Calculated properties

With PBEsol+DMFT at 600 K with U = 6.7 eV, J = 0.82 eV and a fixed double counting, paramagnetic, we obtain for TiFeCoSn (space group R-3m) (u: 6.7, j: 0.82, double counting: fixed, kelvin: 600) an Eg (DMFT, paramagnetic) of 0.0 eV, a mass renormalisation factor within DMFT of 2.1, a γ_DMFT per f.u. of 35.2 mJ/(mol K²), a maximum persistent local magnetic moment along one axis in the paramagnetic state (DMFT) of 0.7 μB and a largest equal-time local moment along one axis in DMFT of 1.82 μB.
With PBEsol+DMFT at 600 K, paramagnetic, we obtain for ZnRu2O4 (space group Fd-3m) (double counting: following, kelvin: 600) an Eg (DMFT, paramagnetic) of 0.0 eV, a mass renormalisation factor within DMFT of 2.1, a γ_DMFT per f.u. of 78.1 mJ/(mol K²), a maximum persistent local magnetic moment along one axis in the paramagnetic state (DMFT) of 0.7 μB and a largest equal-time local moment along one axis in DMFT of 1.39 μB.
Calculations on ThMn2GeC (space group Cmcm) (double counting: fixed, kelvin: 600) with PBEsol+DMFT at 600 K with a fixed double counting, paramagnetic yield an Eg (DMFT, paramagnetic) of 0.0 eV, a maximum persistent local magnetic moment along one axis in the paramagnetic state (DMFT) of 2.2 μB and a largest equal-time local moment along one axis in DMFT of 2.82 μB.
Calculations on MgMnVTe3 (space group Amm2) (double counting: following, kelvin: 600) with PBEsol+DMFT at 600 K, paramagnetic yield an Eg (DMFT, paramagnetic) of 0.0 eV, a maximum persistent local magnetic moment along one axis in the paramagnetic state (DMFT) of 4.8 μB and a largest equal-time local moment along one axis in DMFT of 4.78 μB.
Calculations on ZrFe4Al8 (space group I4/mmm) (double counting: fixed, kelvin: 600) with PBEsol+DMFT at 600 K with a fixed double counting, paramagnetic yield an Eg (DMFT, paramagnetic) of 0.0 eV, a mass renormalisation factor within DMFT of 2.6, a γ_DMFT per f.u. of 153.3 mJ/(mol K²), a maximum persistent local magnetic moment along one axis in the paramagnetic state (DMFT) of 1.0 μB and a largest equal-time local moment along one axis in DMFT of 1.90 μB.
Calculations on sodium tetrachlorocobaltate(II) (space group Fd-3m) (double counting: following, kelvin: 1200) with PBEsol+DMFT at 1200 K, paramagnetic yield an Eg (DMFT, paramagnetic) of 4.6 eV, a maximum persistent local magnetic moment along one axis in the paramagnetic state (DMFT) of 2.9 μB and a largest equal-time local moment along one axis in DMFT of 2.90 μB.
With PBEsol+DMFT at 600 K with a fixed double counting, paramagnetic, we obtain for Sr3Fe2AlO8 (space group Pmmm) (double counting: fixed, kelvin: 600) an Eg (DMFT, paramagnetic) of 0.0 eV, a maximum persistent local magnetic moment along one axis in the paramagnetic state (DMFT) of 3.6 μB and a largest equal-time local moment along one axis in DMFT of 3.75 μB.
Calculations on cobalt(I) chloride (space group P6_3/mmc) (u: 4.5, double counting: following, kelvin: 600) with PBEsol+DMFT at 600 K with U = 4.5 eV, paramagnetic yield an Eg (DMFT, paramagnetic) of 1.4 eV, a maximum persistent local magnetic moment along one axis in the paramagnetic state (DMFT) of 1.9 μB and a largest equal-time local moment along one axis in DMFT of 1.97 μB.
Calculations on antiperovskite Fe3NiN (double counting: fixed, kelvin: 600) with PBEsol+DMFT at 600 K with a fixed double counting, paramagnetic yield an Eg (DMFT, paramagnetic) of 0.0 eV, a mass renormalisation factor within DMFT of 3.6, a γ_DMFT per f.u. of 102.6 mJ/(mol K²), a maximum persistent local magnetic moment along one axis in the paramagnetic state (DMFT) of 1.7 μB and a largest equal-time local moment along one axis in DMFT of 2.31 μB.
Calculations on Mn3B10 (space group C2/m) (double counting: fixed, kelvin: 600) with PBEsol+DMFT at 600 K with a fixed double counting, paramagnetic yield an Eg (DMFT, paramagnetic) of 0.0 eV, a mass renormalisation factor within DMFT of 1.7, a γ_DMFT per f.u. of 16.6 mJ/(mol K²), a maximum persistent local magnetic moment along one axis in the paramagnetic state (DMFT) of 0.5 μB and a largest equal-time local moment along one axis in DMFT of 1.83 μB.
Calculations on CsCrCoP2 (space group I-4m2) (double counting: fixed, kelvin: 600) with PBEsol+DMFT at 600 K with a fixed double counting, paramagnetic yield an Eg (DMFT, paramagnetic) of 0.0 eV, a mass renormalisation factor within DMFT of 2.4, a γ_DMFT per f.u. of 41.4 mJ/(mol K²), a maximum persistent local magnetic moment along one axis in the paramagnetic state (DMFT) of 1.5 μB and a largest equal-time local moment along one axis in DMFT of 2.41 μB.
Calculations on layered lithium chromite (double counting: following, kelvin: 600) with PBEsol+DMFT at 600 K, paramagnetic yield an Eg (DMFT, paramagnetic) of 2.8 eV, a maximum persistent local magnetic moment along one axis in the paramagnetic state (DMFT) of 2.9 μB and a largest equal-time local moment along one axis in DMFT of 3.03 μB.
Calculations on KCo2P2 (space group I4/mmm) (double counting: fixed, kelvin: 600) with PBEsol+DMFT at 600 K with a fixed double counting, paramagnetic yield an Eg (DMFT, paramagnetic) of 0.0 eV, a mass renormalisation factor within DMFT of 1.2, a γ_DMFT per f.u. of 6.3 mJ/(mol K²), a maximum persistent local magnetic moment along one axis in the paramagnetic state (DMFT) of 0.1 μB and a largest equal-time local moment along one axis in DMFT of 1.39 μB.
Calculations on Co5S8 (space group F-43m) (double counting: fixed, kelvin: 600) with PBEsol+DMFT at 600 K with a fixed double counting, paramagnetic yield an Eg (DMFT, paramagnetic) of 0.0 eV, a mass renormalisation factor within DMFT of 1.6, a γ_DMFT per f.u. of 36.5 mJ/(mol K²), a maximum persistent local magnetic moment along one axis in the paramagnetic state (DMFT) of 0.8 μB and a largest equal-time local moment along one axis in DMFT of 1.68 μB.
Calculations on MnFeNi2Sb2 (space group P-4m2) (double counting: fixed, kelvin: 600) with PBEsol+DMFT at 600 K with a fixed double counting, paramagnetic yield an Eg (DMFT, paramagnetic) of 0.0 eV, a maximum persistent local magnetic moment along one axis in the paramagnetic state (DMFT) of 3.7 μB and a largest equal-time local moment along one axis in DMFT of 3.87 μB.
With PBEsol+DMFT at 600 K with a fixed double counting, paramagnetic, we obtain for BaCo4S4 (space group Cmmm) (double counting: fixed, kelvin: 600) an Eg (DMFT, paramagnetic) of 0.0 eV, a mass renormalisation factor within DMFT of 2.8, a γ_DMFT per f.u. of 151.6 mJ/(mol K²), a maximum persistent local magnetic moment along one axis in the paramagnetic state (DMFT) of 1.3 μB and a largest equal-time local moment along one axis in DMFT of 1.81 μB.